Simulation summary

smithsonite (ZnCO3) (R-3c), +1.6% biaxial strain in the (0001) plane, other dimensions held by PBE0@PBE → calculated band-gap energy 6.57 eV
TaW2Si6 (C2/m) by DFT (LDA) → calculated band-gap energy 0.00 eV
V-Rh compound VRh3 (Pm-3m, cubic), +2.4% uniaxial strain along [001], other dimensions held by DFT (PBE) → N(E) within ~0.2 eV of EF 0.628 states/eV per atom, average vF 4.651 10⁵ m/s
tin copper oxide (Sn3CuO4) (P4mm, tetragonal) by DFT (LDA) (remark: doubtful) → cell volume per atom 16.2 A^3/atom